Formula	System	Theory	Remark	Result
aqueous cleavage of the Hf-N bond of Hf(NH2)3-NHHf(NH2)3 (a cluster model of a nitrogen-rich nitride of Hf) by H3PO4	3 further explicit waters, etchant at 1 mol/L, an alternative to the lowest path found, a path on which the metal first binds the new group	PBE0-D3(BJ)/SMD//B3LYP-D4	this method missed its lab check; the metal has fewer neighbors than in many solids, so may react far more easily than its film; the metal may hold too few waters; ωB97M-V's barriers on metals are below measured ones; forms with a further bridge, which can be much lower, were left out	effective activation Gibbs energy at 25 °C (maximum rise above the lowest preceding minimum, reactants included) 86.9 kJ mol⁻¹
reaction of the F⁻ anion with GeH2(OH)–SnH3 (model compound for GeSn) that cleaves the Ge–Sn linkage in water	3 further explicit waters, etchant at 1 mol/L, direct path with no adduct	ωB97M-V/C-PCM//B3LYP-D4	this method missed its lab check	effective activation Gibbs energy at 25 °C (maximum rise above the lowest preceding minimum, reactants included) 111.8 kJ mol⁻¹; log10 of the Eyring rate constant per bond (s⁻¹) at 25 °C and 1 M etchant -6.8
the aqueous cleavage of the Si-O bond of Si(C3H7)(OH)2-OSiH3 (a cluster model of a low-k film or a silane's monolayer) by HF2⁻	3 further explicit waters, etchant at 1 mol/L, associative path	LC-ωPBE-D3(BJ)/SMD//B3LYP-D4	this method missed its lab check; a lower path may exist	effective activation Gibbs energy at 25 °C (maximum rise above the lowest preceding minimum, reactants included) 71.4 kJ mol⁻¹; log10 of the Eyring rate constant per bond (s⁻¹) at 25 °C and 1 M etchant 0.3
aqueous-phase scission of the germanium–oxygen bond in Ge(OH)3-OGeH3 (a molecular model for GeO2) by HCl	3 further explicit waters, etchant at 1 mol/L, its parts already together, associative path	LC-ωPBE-D3(BJ)/SMD//B3LYP-D4	this method missed its lab check	effective activation Gibbs energy at 25 °C (maximum rise above the lowest preceding minimum, reactants included) 32.4 kJ mol⁻¹; log10 of the pseudo-first-order Eyring rate constant per bond in s⁻¹ at 25 °C and 1 mol/L preassociated etchant 7.1
aqueous-phase scission of the silicon–oxygen bond in Si(OSiH3)(OH)F-OSiH3 (a molecular model for SiO2) by HF	3 further explicit waters, etchant at 1 mol/L, an alternative to the lowest path found, associative path	ωB97M-V/C-PCM//B3LYP-D4	this method missed its lab check	effective activation Gibbs energy at 25 °C (maximum rise above the lowest preceding minimum, reactants included) 51.8 kJ mol⁻¹
aqueous PO(OH)2-OSi(OH)3 + OH⁻ reaction (P–O cleavage, cluster model of phosphosilicate glass)	3 further explicit waters, etchant at 1 mol/L, an alternative to the lowest path found, dissociative path	r²SCAN-D4/SMD//B3LYP-D4	this method missed its lab check; rough, as a constrained structure stands in for a saddle	effective activation Gibbs energy at 25 °C (maximum rise above the lowest preceding minimum, reactants included) 131.4 kJ mol⁻¹
Si–H bond scission by HF2⁻(aq) in the SiGe model cluster Si(GeH3)F2–H	3 further explicit waters, etchant at 1 mol/L, associative path	r²SCAN-D4/SMD//B3LYP-D4	this method missed its lab check	effective activation Gibbs energy at 25 °C (maximum rise above the lowest preceding minimum, reactants included) 25.4 kJ mol⁻¹; log10 of the Eyring rate constant per bond (s⁻¹) at 25 °C and 1 M etchant 8.3
aqueous-phase scission of the germanium–tellurium bond in GeH2(OH)-TeGeH3 (a molecular model for GeTe) by HBr	3 further explicit waters, etchant at 1 mol/L, its parts already together, direct path with no adduct	ωB97M-V/C-PCM//B3LYP-D4	this method missed its lab check; the vibrations don't confirm a saddle	effective activation Gibbs energy at 25 °C (maximum rise above the lowest preceding minimum, reactants included) 70.7 kJ mol⁻¹; log10 of the pseudo-first-order Eyring rate constant per bond in s⁻¹ at 25 °C and 1 mol/L preassociated etchant 0.4
H3PO4-assisted hydrolysis of the Si-Br bond of Si(SiH3)3-Br (cluster model of halogen-etched Si) in water	3 further explicit waters, etchant at 1 mol/L, an alternative to the lowest path found, direct path with no adduct	LC-ωPBE-D3(BJ)/SMD//B3LYP-D4	this method missed its lab check	effective activation Gibbs energy at 25 °C (maximum rise above the lowest preceding minimum, reactants included) 52.0 kJ mol⁻¹
Ge–Sn bond oxidation in GeH2(OH)-SnH3 (GeSn model cluster) by aqueous HO2⁻	3 further explicit waters, etchant at 1 mol/L, an alternative to the lowest path found, multistep oxidation	r²SCAN-D4/SMD//B3LYP-D4	this method missed its lab check; rough, as a constrained structure stands in for a saddle	effective activation Gibbs energy at 25 °C (maximum rise above the lowest preceding minimum, reactants included) 27.3 kJ mol⁻¹
HF-aided reaction of Si(NH2)3-NH2 (SiN cluster model) with liquid water to break the Si-N bond	3 further explicit waters, etchant at 1 mol/L, associative path	ωB97M-V/SMD//B3LYP-D4	this method missed its lab check; ωB97M-V's Si-N barriers are far below those from measured etch rates	Gibbs energy of activation at 25 °C taken as the largest increase from the reactants or any preceding minimum on or off the reaction path 60.3 kJ mol⁻¹; log10 of the Eyring rate constant per bond (s⁻¹) at 25 °C and 1 M etchant 2.2; log k_2 (Eyring, per bond, k_2 in M⁻¹ s⁻¹, 25 °C, infinite dilution) 9.4
cleavage of the Si–N bond of the silicon nitride cluster model Si(OH)3-NH2 by H3PO4 in aqueous solution	1 further explicit water, etchant at 1 mol/L, associative path	DLPNO-CCSD(T)/CBS//B3LYP-D4 plus ωB97M-V/SMD solvation	this method missed its lab check; ωB97M-V's Si-N barriers are far below those from measured etch rates	effective activation Gibbs energy at 25 °C (maximum rise above the lowest preceding minimum, reactants included) 26.5 kJ mol⁻¹; log10 of the Eyring rate constant per bond (s⁻¹) at 25 °C and 1 M etchant 8.2
aqueous cleavage of the Hf-O bond of HfF3-OSi(OH)3 (a cluster model of a silicate of Hf) by acid hydrolysis with H3O⁺	3 further explicit waters, etchant at 1 mol/L, hydrolysis	LC-ωPBE-D3(BJ)/SMD//B3LYP-D4	this method missed its lab check; the metal has fewer neighbors than in many solids, so may react far more easily than its film; the metal may hold too few waters; ωB97M-V's barriers on metals are below measured ones; forms with a further bridge, which can be much lower, were left out	effective activation Gibbs energy at 25 °C (maximum rise above the lowest preceding minimum, reactants included) 31.1 kJ mol⁻¹; log10 of the Eyring rate constant per bond (s⁻¹) at 25 °C and 1 M etchant 7.3
the aqueous cleavage of the Si-N bond of Si(NH2)2F-NHSiH3 (a cluster model of silicon nitride) by OH⁻	3 further explicit waters, etchant at 1 mol/L, associative path	r²SCAN-D4/SMD//B3LYP-D4	this method missed its lab check; ωB97M-V's Si-N barriers are far below those from measured etch rates	effective activation Gibbs energy at 25 °C (maximum rise above the lowest preceding minimum, reactants included) 47.8 kJ mol⁻¹; log10 of the Eyring rate constant per bond (s⁻¹) at 25 °C and 1 M etchant 4.4
aqueous-phase scission of the silicon–oxygen bond in SiF3-OSiF3 (a molecular model for SiO2) by HF	3 further explicit waters, etchant at 1 mol/L, associative path	ωB97M-V/SMD//B3LYP-D4	this method missed its lab check	effective activation Gibbs energy at 25 °C (maximum rise above the lowest preceding minimum, reactants included) 22.7 kJ mol⁻¹; log10 of the Eyring rate constant per bond (s⁻¹) at 25 °C and 1 M etchant 8.8; log k_2 (Eyring, per bond, k_2 in M⁻¹ s⁻¹, 25 °C, infinite dilution) 8.8
HF-assisted hydrolysis of the Si-Br bond of SiH(SiH3)2-Br (cluster model of halogen-etched Si) in water	3 further explicit waters, etchant at 1 mol/L, an alternative to the lowest path found, direct path with no adduct	LC-ωPBE-D3(BJ)/SMD//B3LYP-D4	this method missed its lab check	effective activation Gibbs energy at 25 °C (maximum rise above the lowest preceding minimum, reactants included) 46.0 kJ mol⁻¹
the aqueous cleavage of the Si-O bond of Si(OH)3-OSi(OH)3 (a cluster model of SiO2) by water (helped by H3PO4)	3 further explicit waters, etchant at 1 mol/L, an alternative to the lowest path found, associative path	LC-ωPBE-D3(BJ)/SMD//B3LYP-D4	this method missed its lab check	effective activation Gibbs energy at 25 °C (maximum rise above the lowest preceding minimum, reactants included) 88.3 kJ mol⁻¹
water attack on cluster-modeled GaAs (Ga(OH)2(H2O)-AsH2) with Ga-As bond rupture in aqueous solution	3 further explicit waters, in pure water, hydrolysis	ωB97M-V/C-PCM//B3LYP-D4	this method missed its lab check; rough, as its top isn't a saddle; the metal has fewer neighbors than in many solids, so may react far more easily than its film; the metal may hold too few waters; ωB97M-V's barriers on metals are below measured ones	effective activation Gibbs energy at 25 °C (maximum rise above the lowest preceding minimum, reactants included) 103.4 kJ mol⁻¹; log10 of the per-bond transition state theory rate in s⁻¹ at 25 °C in pure H2O -5.3
Si-N hydrolysis in SiF3-NHSiH3 (SiN cluster model, aqueous, F⁻-assisted)	3 further explicit waters, etchant at 1 mol/L, an alternative to the lowest path found, associative path	ωB97M-V/SMD//B3LYP-D4	this method missed its lab check; ωB97M-V's Si-N barriers are far below those from measured etch rates	effective activation Gibbs energy at 25 °C (maximum rise above the lowest preceding minimum, reactants included) 24.0 kJ mol⁻¹
acid hydrolysis of the Si–O bond in the SiO2 cluster model Si(OH)2F-OSiH3 by aqueous H3O⁺	1 further explicit water, etchant at 1 mol/L, associative path	ωB97M-V/SMD//B3LYP-D4	this method missed its lab check; a structure keeps a stray imaginary mode; with so few waters the separated reactants lie too high, so the etchant seems too reactive	effective activation Gibbs energy at 25 °C (maximum rise above the lowest preceding minimum, reactants included) 81.3 kJ mol⁻¹; log10 of the Eyring rate constant per bond (s⁻¹) at 25 °C and 1 M etchant -1.4; log k_2 (Eyring, per bond, k_2 in M⁻¹ s⁻¹, 25 °C, infinite dilution) -1.4
aqueous cleavage of the Ge-O bond of Ge(GeH3)3-OH (a cluster model of germanium) by H2O2 (keeping its O-O bond)	3 further explicit waters, etchant at 1 mol/L, an alternative to the lowest path found, direct path with no adduct	ωB97M-V/C-PCM//B3LYP-D4	this method missed its lab check	effective activation Gibbs energy at 25 °C (maximum rise above the lowest preceding minimum, reactants included) 112.2 kJ mol⁻¹
the aqueous cleavage of the Ge-Ge bond of Ge(GeH3)(OH)2-GeH3 (a cluster model of germanium) by water (helped by H3PO4)	3 further explicit waters, etchant at 1 mol/L, an alternative to the lowest path found, direct path with no adduct	ωB97M-V/C-PCM//B3LYP-D4	this method missed its lab check; ωB97M-V's barriers for Ge and SiGe are far above those from measured etch rates	effective activation Gibbs energy at 25 °C (maximum rise above the lowest preceding minimum, reactants included) 166.6 kJ mol⁻¹
the aqueous oxidation of the Ge-H bond of Ge(GeH3)(OH)2-H (a cluster model of germanium) by HO2⁻	3 further explicit waters, etchant at 1 mol/L, multistep oxidation	LC-ωPBE-D3(BJ)/SMD//B3LYP-D4	this method missed its lab check; ωB97M-V's barriers for Ge and SiGe are far above those from measured etch rates	effective activation Gibbs energy at 25 °C (maximum rise above the lowest preceding minimum, reactants included) 131.8 kJ mol⁻¹; log10 of the Eyring rate constant per bond (s⁻¹) at 25 °C and 1 M etchant -10.3
aqueous-phase reaction of HF with SiH3–NHSiH3 (hydrogen-rich nitride or polysilazane cluster model) that breaks the Si–N bond	3 further explicit waters, etchant at 1 mol/L, associative path	PBE0-D3(BJ)/SMD//B3LYP-D4	this method missed its lab check; ωB97M-V's Si-N barriers are far below those from measured etch rates	effective activation Gibbs energy at 25 °C (maximum rise above the lowest preceding minimum, reactants included) 59.4 kJ mol⁻¹; log10 of the Eyring rate constant per bond (s⁻¹) at 25 °C and 1 M etchant 2.4